At the DFT (r2SCAN) level, the (11-20) surface of MoGeO2 (R-3m) (8.4 Å film) shows a surface energy of 1.04 J/m2.

According to DFT (PBEsol), Pb4SnS3Se2 (100) (Imm2) (8.4 Å thick film) has a surface energy of 0.30 J/m2.

At the DFT (r2SCAN) level, RbHgF2Br (110) (P2_1/m) (7.8 Å thick film) shows a surface energy of 0.13 J/m2.

At the hybrid DFT (HSE06) level, W2Al5 (100) (P4/mbm) (13.7 Å thick film) (remark: doubtful: it includes the strain energy of another functional's geometry) shows a surface energy of 2.28 J/m2.

At the DFT (PBEsol) level, Nb5Se4 (001) (I4/m) (5.1 Å thick film) shows a surface energy of 1.52 J/m2.

At the HISS+SOC level, SrTeF6 (010) (C2/m) (9.5 Å thick film) (remark: doubtful: it includes the strain energy of another functional's geometry) shows a surface energy of 0.40 J/m2.

According to r2SCAN+D3(BJ)+SOC, the (100) surface of AuAg4In (Cmmm) (8.2 Å film) (remark: doubtful: it includes the strain energy of another functional's geometry) has a surface energy of 1.31 J/m2.

At the DFT (r2SCAN) level, BaSrMgAs2 (110) (Cmc2_1) (13.1 Å thick film) shows a surface energy of 0.91 J/m2.

According to DFT (r2SCAN), the (110) surface of TiMnRuSn (F-43m) (6.5 Å film) (remark: doubtful: it includes the strain energy of another functional's geometry) has a surface energy of 1.24 J/m2.

According to PET-OMAD-S (machine-learned potential), the (100) surface of BaMgAgGe2 (I-4m2) (9.0 Å film) has a surface energy of 0.83 J/m2.

At the PET-OMAD-S (machine-learned potential) level, RbK5As2 (11-20) (P3m1) (8.7 Å thick film) shows a surface energy of 0.23 J/m2.

At the DFT (PBEsol) level, YLuO3 (10-11) (R-3) (9.3 Å thick film) shows a surface energy of 1.75 J/m2.

According to DFT (PBEsol), the (100) surface of LaPtPdAl2 (P4/nmm) (6.5 Å film) has a surface energy of 1.38 J/m2.

At the DFT (r2SCAN) level, WP4 (001) (C2/c) (5.4 Å thick film) shows a surface energy of 1.10 J/m2.

At the hybrid DFT (HSE06) level, Zr3FeAl3Si2 (10-10) (P-62m) (22.8 Å thick film) (remark: doubtful: it includes the strain energy of another functional's geometry) shows a surface energy of 1.57 J/m2.

According to DFT (PBEsol), the (100) surface of CuIn5 (I4/mcm) (10.4 Å film) has a surface energy of 0.61 J/m2.

According to LDA+U, the (110) surface of CuGa2AsSe2 (Cmc21) (11.9 Å film) (remark: doubtful: it includes the strain energy of another functional's geometry) has a surface energy of 0.46 J/m2.

At the DFT (LDA) level, Co4Ni5 (100) (I4/mmm) (3.7 Å thick film) (remark: doubtful: it includes the strain energy of another functional's geometry) shows a surface energy of 3.31 J/m2.

According to r2SCAN+rVV10, Sc4Pd2Ag (0001) (R-3m) (7.4 Å thick film) has a surface energy of 1.20 J/m2.

At the PET-MAD-S 1.6 (machine-learned potential) level, the (010) surface of Hg3S2Se (Cmc21) (3.6 Å film) shows a surface energy of 0.18 J/m2.

At the SG4 level, Ag3InGa3 (0001) (P6_3/mmc) (4.7 Å thick film) (remark: doubtful: it includes the strain energy of another functional's geometry) shows a surface energy of 0.69 J/m2.

According to DFT (PBEsol), YPdAs (100) (Pnma) (10.4 Å thick film) has a surface energy of 1.55 J/m2.

According to PET-OMat-S (machine-learned potential), La2Ni3Si2 (110) (C2/m) (10.4 Å thick film) has a surface energy of 1.18 J/m2.

According to AM05, the (100) surface of Sc2Cu2In (P4/mbm) (14.3 Å film) (remark: doubtful: it includes the strain energy of another functional's geometry) has a surface energy of 1.73 J/m2.